First-principles data

MACE-MPA-0 (machine-learned potential) predicts that WOs2Ga in P4/mmm has a compression modulus of 320 GPa.
DFT (r2SCAN) predicts that tetragonal Sr2SnO4 in P42/ncm (+1.2% biaxial strain in the (001) plane) has an εzz (z normal to the (001) plane) of -0.953 %.
r²SCAN+rVV10 predicts that ZrMoSi in P-62m has a calculated band gap Eg of 0.00 eV.
DFT-PBEsol gives hexagonal K4Na2SbBi in P-6m2 an average volume per atom of 37.5 Å3/atom.
PBEsol+D3(BJ) predicts that orthorhombic Ge2H6O2S in Cmcm (-0.75% uniaxial strain along [010]) has a harmonic mean of the directional hole effective masses of 1.452 m_e.
HSE12s predicts that hexagonal Au5Pt in P-62m has a near-Fermi-level density of states (DOS, window half-width ≈ 0.2 eV) of 0.264 states/eV per atom.
hybrid DFT (HSE06) predicts that orthorhombic TaIr3 in Pmmn has a calculated band gap Eg of 0.00 eV.
MACE-MPA-0 (machine-learned potential) gives rhombohedral Al7N5As2 in R3m a compression modulus of 91 GPa.
DFT (r2SCAN) gives tetragonal Zr8C4O in P-4m2 (+1% biaxial strain in the (001) plane) a lattice parameter a of 4.683 Å, a unit-cell parameter c of 9.521 Å, a density ρ of 6.314 g/cm^3, a nearest-neighbor distance averaged over all atoms of 2.272 Å, a distance from carbon to the closest atom in its first coordination shell of 2.197 Å and a longest center-to-vertex distance in the C coordination polyhedron of 2.346 Å.
r²SCAN+SOC gives tetragonal Zr2Ta3NbN2 in P4mm a formation enthalpy of -0.95 eV/atom.
DFT-PBEsol gives orthorhombic Al5P2AsSb2 in Imm2 (at 6 GPa) an average volume per atom of 22.5 Å3/atom.
hybrid DFT (HSE06) predicts that FeCo2PtN in P4/mmm has a calculated band gap Eg of 0.00 eV.
rSCAN predicts that trigonal Al3NP2 in P3m1 has an average volume per atom of 16.9 Å3/atom.
DFT-PBEsol gives Nb2Co4AlGa in P4/mmm (P4/mmm order with 100% unlike pairs) a near-Fermi-level density of states (DOS, window half-width ≈ 0.4 eV) of 0.519 states/eV per atom, a near-EF spin polarization of 12.69 % and a maximum local spin moment of 0.994 μ_B.
AM05 gives monoclinic SnSi4Ge4C in Cm (+1.5% biaxial strain in the (100) plane) a calculated band gap Eg of 0.00 eV.
DSH gives cubic ordered Ge0.5Si0.5O2 in F-43m a calculated Eg^dir of 9.919 eV.
GLLB-SC gives trigonal ordered In0.5Ga0.5P in P3m1 a harmonic mean of the directional hole effective masses of 0.254 m_e.
DFT (LDA) gives hexagonal ReCo3 in P63/mmc (on the lattice of ReIr3) a magnetic moment of 0.44 μ_B/atom.
hybrid DFT (HSE06) gives orthorhombic Mg3HfTi2Cu6 in Cmmm a near-Fermi-level density of states (DOS, window half-width ≈ 0.4 eV) of 0.395 states/eV per atom, a near-EF spin polarization of 8.84 % and a maximum local spin moment of 0.744 μ_B.
rVV10 predicts that RePtS3Se in P3m1 has a magnetic moment of 0.15 μ_B/atom.
hybrid DFT (HSE06) predicts that Na2SrBe2F8 in R-3m (+3.6% shear strain between [11-20] and [1-100]) has a calculated band gap Eg of 9.39 eV.
DFT (r2SCAN) predicts that wurtzite InSb (+2.4% uniaxial strain along [0001], other dimensions held) has a nearest-neighbor distance averaged over all atoms of 2.854 Å, a distance from indium to the closest atom in its first coordination shell of 2.854 Å and a longest center-to-vertex distance in the In coordination polyhedron of 2.888 Å.
DFT (r2SCAN) predicts that In6P4AsSb in P3m1 (at 6 GPa) has a lattice parameter a of 4.143 Å, a unit-cell parameter c of 20.57 Å, a density ρ of 5.482 g/cm^3, a nearest-neighbor distance averaged over all atoms of 2.528 Å, a distance from indium to the closest atom in its first coordination shell of 2.500 Å and a longest center-to-vertex distance in the In coordination polyhedron of 2.741 Å.
rigid-ion Morse (force field) predicts that tetragonal SrCu2O2 in I41/amd (remark: doubtful: it relaxed to a cell whose proportions differ from the given one's by over 8%) has an average volume per atom of 13.7 Å3/atom.
DFT-PBEsol gives RbPbCl3 in R-3 (-0.8% biaxial strain in the (11-20) plane) a strain energy of 0.218 meV atom⁻¹ and an average in-plane stress (tensile positive) of -0.118 GPa.
hybrid DFT (HSE06) predicts that Nb5Sn in Cmmm has an average volume per atom of 18.3 Å3/atom.
DFT-PBEsol predicts that Ti3Al7 in C2/m has an average volume per atom of 15.6 Å3/atom.
DFT (r2SCAN) gives cubic ErPdAs in F-43m a formation enthalpy of -1.29 eV/atom.
MS-PBEl predicts that rhombohedral Sc8ZrN6 in R-3 has a calculated band gap Eg of 0.00 eV.
BLYP predicts that monoclinic K4NiPdS4 in C2/m (-1.2% biaxial strain in the (001) plane) has a calculated Eg^dir of 1.019 eV.
rev-vdW-DF2 gives FeC4O4 in Ibam (+2% uniaxial strain along [100]) an average volume per atom of 14.3 Å3/atom.
PET-OMAD-S (machine-learned potential) predicts that tetragonal Au4Pb in I4/m has a Voigt–Reuss–Hill shear modulus of 18.58 GPa, a Young's modulus E in the Hill approximation of 52.73 GPa, an elastic stiffness constant C11 of 127.4 GPa, an elastic stiffness constant C12 of 88.20 GPa, an elastic stiffness constant C13 of 108.5 GPa and an elastic stiffness constant C33 of 124.2 GPa.